{"compound": "a-In–Ga–Zn–O with cation ratio In:Ga:Zn = 2:1:3", "system": "O atom (neighbours Zn at 1.90 Å (which has 4 O), Zn at 1.92 Å (4 O), Zn at 1.99 Å (4 O), In at 2.19 Å (5 O)), quenched structure 7, no defects, broadening of 1 eV, energy axis shifted so the ZnO peak matches experiment", "method": "LAK with a full core hole on r2SCAN geometries", "remark": "not checked against measurements; a learned potential made the glass", "O K-edge peak absorption cross section (single peak) [Mb]": 1.13}
{"compound": "non-crystalline InGaZnO4 formed by cooling at 3 kelvin per picosecond", "system": "O atom (neighbours Zn at 1.94 Å (which has 4 O), Zn at 2.03 Å (4 O), Zn at 2.11 Å (4 O), In at 2.13 Å (6 O); 3.46 Å from the defect) at an O vacancy (charge +2; the missing O was bonded to 2 In and 2 Zn; nearest metals Zn at 2.1 Å, In at 2.2 Å, In at 2.3 Å, Zn at 2.5 Å and Ga at 2.7 Å), 1 eV broadening, energies calibrated against the measured ZnO peak", "method": "r2SCAN with a full core hole", "remark": "not checked against measurements; a learned potential made the glass; includes a lasting rearrangement of the glass", "oxygen K-edge photoabsorption cross section at peak 1 of 3 [Mb]": 1.11, "σ_peak (O K-edge, 2nd of 3 peaks) [Mb]": 0.86, "O K-edge XANES peak cross-section (peak 3 of 3) [Mb]": 0.42}
{"compound": "amorphous GaZnO_x (Ga/Zn = 5/1)", "system": "O atom (neighbours Ga at 1.90 Å (which has 4 O), Ga at 1.90 Å (5 O), Ga at 2.12 Å (5 O), Zn at 2.14 Å (4 O); 3.09 Å from the defect) at an O vacancy (charge +2; the missing O was bonded to 3 Ga and 1 Zn; nearest metals Ga at 2.1 Å, Ga at 2.3 Å, Ga at 2.8 Å, Zn at 2.9 Å and Ga at 3.1 Å), 1 eV broadening, energies calibrated against the measured ZnO peak", "method": "LAK with a full core hole on r2SCAN geometries", "remark": "not checked against measurements; a learned potential made the glass; includes a lasting rearrangement of the glass", "oxygen K-edge photoabsorption cross section at peak 1 of 2 [Mb]": 1.04, "σ_peak (O K-edge, 2nd of 2 peaks) [Mb]": 1.19}
{"compound": "amorphous GaZnO_x (Ga/Zn = 1/1)", "system": "O atom (neighbours Ga at 1.81 Å (which has 4 O), Zn at 1.92 Å (4 O), Ga at 1.95 Å (5 O)), quenched structure 4, no defects, broadening of 1 eV, energy axis shifted so the ZnO peak matches experiment", "method": "r2SCAN with half a core hole", "remark": "not checked against measurements; a learned potential made the glass", "oxygen K-edge photoabsorption cross section at peak 1 of 5 [Mb]": 0.93, "σ_peak (O K-edge, 2nd of 5 peaks) [Mb]": 1.04, "O K-edge XANES peak cross-section (peak 3 of 5) [Mb]": 1.02, "O K-edge NEXAFS peak height (absolute cross section, 4th of 5 peaks) [Mb]": 0.49, "O K-edge NEXAFS peak height (absolute cross section, 5th of 5 peaks) [Mb]": 0.49}
{"compound": "a-In–Ga–Zn–O with cation ratio In:Ga:Zn = 2:3:1", "system": "O atom (neighbours Ga at 1.85 Å (which has 4 O), Ga at 2.00 Å (5 O), In at 2.10 Å (6 O)), quenched structure 8, no defects, broadening of 1 eV, energy axis shifted so the ZnO peak matches experiment", "method": "r2SCAN with half a core hole", "remark": "not checked against measurements; a learned potential made the glass", "oxygen K-edge photoabsorption cross section at peak 1 of 2 [Mb]": 1.18, "σ_peak (O K-edge, 2nd of 2 peaks) [Mb]": 0.74}
{"compound": "amorphous InGaO_x (In/Ga = 1/2)", "system": "O atom (neighbours Ga at 1.85 Å (which has 4 O), Ga at 1.86 Å (4 O), In at 2.11 Å (5 O)), quenched structure 8, no defects, broadening of 1 eV, energy axis shifted so the ZnO peak matches experiment", "method": "r2SCAN with half a core hole", "remark": "not checked against measurements; a learned potential made the glass", "oxygen K-edge photoabsorption cross section at peak 1 of 4 [Mb]": 1.05, "σ_peak (O K-edge, 2nd of 4 peaks) [Mb]": 1.54, "O K-edge XANES peak cross-section (peak 3 of 4) [Mb]": 0.59, "O K-edge NEXAFS peak height (absolute cross section, 4th of 4 peaks) [Mb]": 0.46}
{"compound": "amorphous In-Zn oxide (In:Zn = 1:3)", "system": "O atom (neighbours Zn at 1.86 Å (which has 3 O), Zn at 1.95 Å (4 O), Zn at 2.02 Å (4 O), Zn at 2.12 Å (5 O); 2.69 Å from the defect) at an O vacancy (charge +2; the missing O was bonded to 1 In and 3 Zn; nearest metals Zn at 2.2 Å, Zn at 2.4 Å, Zn at 2.4 Å, In at 2.6 Å and Zn at 3.1 Å), 1 eV broadening, energy scale calibrated to ZnO's measured peak", "method": "LAK with a full core hole on r2SCAN geometries", "remark": "not checked against measurements; a learned potential made the glass", "oxygen K-edge photoabsorption cross section at peak 1 of 5 [Mb]": 0.95, "σ_peak (O K-edge, 2nd of 5 peaks) [Mb]": 0.60, "O K-edge XANES peak cross-section (peak 3 of 5) [Mb]": 0.52, "O K-edge NEXAFS peak height (absolute cross section, 4th of 5 peaks) [Mb]": 0.60, "O K-edge NEXAFS peak height (absolute cross section, 5th of 5 peaks) [Mb]": 0.60}
{"compound": "a-In–Ga–Zn–O with cation ratio In:Ga:Zn = 3:2:1", "system": "O atom (neighbours Ga at 1.85 Å (which has 4 O), Zn at 1.89 Å (4 O), In at 2.17 Å (6 O)), quenched structure 6, no defects, broadening of 1 eV, energy axis shifted so the ZnO peak matches experiment", "method": "LAK with a full core hole on r2SCAN geometries", "remark": "not checked against measurements; a learned potential made the glass", "oxygen K-edge photoabsorption cross section at peak 1 of 2 [Mb]": 1.22, "σ_peak (O K-edge, 2nd of 2 peaks) [Mb]": 0.52}